[r2SCAN] YSm2LiTe5 [C2/m, no. 12]: volume per atom = 33.5 A^3/atom
[r2SCAN] InRh3Sc2 [P-3m1, no. 164]: formation energy from the elements = -0.97 eV per atom
[r2SCAN] BeMn5B2(102) surface [I4/mcm, no. 140]: surface energy = 2.29 J/m²
[r2SCAN+rVV10] TaSnCu2Te5 [P2, no. 3]: magnetic moment per atom = 0.00 Bohr magnetons per atom
[r2SCAN+rVV10] Sn2HgMgSr2 [P3m1, no. 156]: magnetic moment per atom = 0.00 Bohr magnetons per atom
[r2SCAN] PaIr3B2 [P6/mmm]: theoretical density = 16.93 g/cc, energy relative to the most stable decomposition products = -36 meV atom⁻¹, cohesion energy = 7.40 eV per atom, total density of states (TDOS) at EF = 0.25 per eV per atom
[r2SCAN] FeCoMg3S5 [P1, no. 1]: magnetic moment per atom = 0.10 Bohr magnetons per atom
[r2SCAN] NiCo3Y6 [Pmn2_1, no. 31]: largest atomic magnetic moment = 1.44 μB, μ_0M_s = 0.00 T, spin polarization ratio at the Fermi energy (absolute value) = 0.00 %, magnetic energy difference ΔE = E_other − EFM (lowest-energy other order) = -19 meV per magnetic atom
[r2SCAN+rVV10] Nb2GaAgS5 [C2, no. 5]: magnetic moment per atom = 0.00 Bohr magnetons per atom
[r2SCAN] V8C7 [Fmmm, no. 69], NM calculation: theoretical density = 5.75 g/cc, cohesion energy = 6.64 eV per atom, total density of states (TDOS) at EF = 0.628 per eV per atom; vs observed: V8C7 (cubic, P4332): density = 5480 kg/m³
[HSE06] LiK2RbGe2Si2 [Pnma, no. 62]: calculated bandgap energy = 1.85 eV
[r2SCAN] Ru4CaSrAs4 [Cmmm, no. 65]: theoretical density = 7.30 g/cc, cohesion energy = 4.80 eV per atom, total density of states (TDOS) at EF = 0.312 per eV per atom
[r2SCAN] Ti4O5(310) surface [I4/m, no. 87]: surface energy = 1.11 J/m²
[r2SCAN] ilmenite-type CuVO3 [R-3]: formation energy from the elements = -1.92 eV per atom
[r2SCAN] IrMn3Si [P2_13, no. 198]: bulk modulus K = 147 GPa
[r2SCAN+U] KMo3O8 [C2/c]: theoretical density = 3.64 g/cc, energy relative to the most stable decomposition products = 6 meV atom⁻¹